Simulation summary

## Hg2CdZnS4 (space group I-42m)
a model fitted to full electron-phonon transport (PBEsol, on bands fitted to HSE06's, with spin-orbit coupling) results
maximum power factor S²σ with electrons as carriers: 5.1 μW/(cm K²)

## Y2ZrO5 (space group P2_1/c), temperature: 300
Boltzmann equation in r2SCAN results
lattice thermal conductivity (κxx + κyy + κzz)/3 at 300 K (r2SCAN, BTE): 1.73 W/(m K)
300 K lattice thermal conductivity (LTC) in the lowest-κ direction from r2SCAN Boltzmann transport calculations: 1.49 W/(m K)
anisotropy factor κ_lat(max)/κ_lat(min) at T = 300 K from the BTE with the r2SCAN meta-GGA: 1.33
average frequency-normalised phonon broadening at 300 K at the r2SCAN level: 7.3 %
relative coherence contribution to the lattice thermal conductivity at 300 K (BTE, r2SCAN): 47.06 %

## LuInO3 (11-20) (space group R-3)
r2SCAN results
surface energy γ: 1.5 J/m^2

## Bi2In4S9 (space group P-3c1)
AMSET without the carriers' screening of phonons (r2SCAN's bands fitted to HSE06's, with spin-orbit coupling) results
μe (AMSET, 300 K): 92 cm² V⁻¹ s⁻¹
peak n-type thermoelectric power factor S²σ at 300 K from AMSET: 2.8 μW/(cm K²)
n-type Seebeck coefficient S (10¹⁹ cm⁻³, 300 K, AMSET): -158 μV K⁻¹
maximum n-type thermoelectric figure of merit at 300 K for an assumed κL: 0.07
μe (AMSET, 300 K, second-best axis): 111 cm² V⁻¹ s⁻¹
inverse electron lifetime due to polar phonons in the impurity-free crystal at 300 K: 54.5 per ps